Simulation summary

Al<sub>2</sub>Fe<sub>3</sub>B<sub>2</sub> (space group Cmmm), (100) slab, slab thickness = 7.2 Å | DFT (PBEsol) | mean distance to the closest neighbouring atom 2.078 angstrom | slab thickness between the outermost nuclei 6.056 angstrom | minimum nearest-neighbour distance 1.729 angstrom
WTaGe (space group P31m), vanadium dopant on a tantalum site, sublattice concentration 1/9 | HSE06 hybrid DFT | substitution energy 0.6 eV
SrLa2 (space group I4/mmm) | OFR2 (remark: doubtful: it includes the strain energy of another functional's geometry) | enthalpy of formation 0.1 eV atom⁻¹
AgCuTiF<sub>8</sub> (space group P3m1) | DFT-LDA | magnetization M 0.0 μ_B/atom
FePd5 (space group Cmmm), (010) surface, 22.9 Å film | HSE06 hybrid DFT | vacuum work function 4.8 eV
Au3Sn2Bi (space group P21/m), (010) surface, 8.4 Å film | HSE06 hybrid DFT | vacuum work function 4.2 eV
Cu2HgSnTe4 (space group Fmm2) | HSE06 hybrid DFT | computed band gap 0.4 eV
Ti2Co2Pd (space group P4/mbm), (100) surface, 10.1 Å film | BEEF-vdW (remark: doubtful: it includes the strain energy of another functional's geometry) | surface energy γ 2.1 J m-2
LiLaGe2 (space group Pnma), As substituting for Ge (4-fold site), 1 in 16 | r2SCAN meta-GGA | electronic density of states near the Fermi level (within about 0.4 eV) 0.284 states/eV per atom
SnGaPt<sub>4</sub> (space group P4/mmm), neutral antisite platinum on the tin sublattice (Pt<sub>Sn</sub>), 24-atom supercell, referenced to the pure elements | DFT (PBEsol) | defect formation energy 2.5 eV
MnLiKCl<sub>6</sub> (space group P312) | PET-OMat-S (machine-learned potential) | Hill shear modulus 6.48 GPa | VRH-averaged elastic modulus E 16.81 GPa | elastic tensor component C<sub>11</sub> 25.24 GPa | elastic tensor component C<sub>12</sub> 10.29 GPa | elastic tensor component C<sub>13</sub> 8.48 GPa | elastic tensor component C<sub>33</sub> 20.11 GPa
hcp calcium metal (space group P6<sub>3</sub>/mmc), (0001) slab, slab thickness = 12.8 Å | DFT (PBEsol) | surface energy γ 0.5 J m-2
orthorhombic FeLuO<sub>3</sub> (space group Pnma), (100) slab, slab thickness = 11.0 Å | DFT (PBEsol) | electronic density of states near the Fermi level (within about 0.2 eV) 0.490 states/eV per atom | spin polarisation near the Fermi level -76.79 % | highest spin magnetic moment among all atomic sites 2.874 Bohr magnetons
technetium(III) bromide (TcBr<sub>3</sub>) (space group Pmmn), neutral bromine vacancy (V<sub>Br</sub>) (site 1 of 4), 32 atoms per supercell | r2SCAN+rVV10 | electronic density of states near the Fermi level (within about 0.4 eV) 0.855 states/eV per atom
NiRuMo<sub>2</sub>, thin film exposing the (100) face, film thickness ca. 8 Å, Miller indices {110} in the underlying tetragonal lattice, Pt substitution at the outermost Ni positions | HSE06 hybrid DFT | vacuum work function 4.6 eV
disodium hexafluorozirconate (Na<sub>2</sub>ZrF<sub>6</sub>) (space group P-31m) | DD-r2SCANH | computed width of the largest electronic gap close to E<sub>F</sub> 13.59 eV | computed electronic gap between occupied and empty levels 13.59 eV
CuAu<sub>3</sub>Mg<sub>4</sub> (space group R-3m), gallium dopant on a gold site (Ga<sub>Au</sub>) (14-fold site), sublattice concentration 1/12 | WC | electronic density of states near the Fermi level (within about 0.4 eV) 0.294 states/eV per atom
Au<sub>4</sub>Fe (space group I4/mmm) | r2SCAN meta-GGA | volume 17 Å3/atom
cubic Laves phase Cr<sub>2</sub>Nb | r2SCAN meta-GGA | lattice parameter along the a axis 6.914 angstrom | ρ<sub>calc</sub> 7.915 g cm⁻³ | mean distance to the closest neighbouring atom 2.585 angstrom | average nearest-neighbor distance around Cr (CN = 6) 2.444 angstrom; vs experiment: a = 6.971 Å (MgCu2 type), density = 7.76 g/cm³
reidite (ZrSiO4) (space group I41/a), Li substituting for Zr, 1 in 8 | r2SCAN meta-GGA | total spin moment m<sub>s</sub> of the cell 3 Bohr magnetons | highest spin magnetic moment among all atomic sites 0.314 Bohr magnetons
CuYSb<sub>2</sub> (space group P4/nmm), (100) slab, slab thickness = 4.3 Å | TASK | electronic density of states near the Fermi level (within about 0.2 eV) 0.076 states/eV per atom
GaCuCl<sub>2</sub>I<sub>2</sub> (space group P1), bromine dopant on a chlorine site (Br<sub>Cl</sub>) (site 1 of 2), sublattice concentration 1/12 | DD-r2SCANH | computed width of the largest electronic gap close to E<sub>F</sub> 4.933 eV | computed electronic gap between occupied and empty levels 4.933 eV
ordered Ta<sub>3</sub>W<sub>0.5</sub>Mo<sub>0.5</sub> (space group I4/mmm), (100) slab, slab thickness = 6.9 Å | r2SCAN meta-GGA | electronic density of states near the Fermi level (within about 0.2 eV) 1.173 states/eV per atom
Ni<sub>2</sub>MnSc<sub>3</sub> (space group P4/mmm) | DFT (PBEsol) | elastic tensor component C<sub>13</sub> 77.82 GPa | elastic tensor component C<sub>33</sub> 135.3 GPa | elastic tensor component C<sub>44</sub> 56.64 GPa | highest spin magnetic moment among all atomic sites 1.977 Bohr magnetons | isotropic Poisson ratio (VRH) 0.295 | polycrystalline longitudinal elastic wave velocity v<sub>l</sub> 5.537 km s⁻¹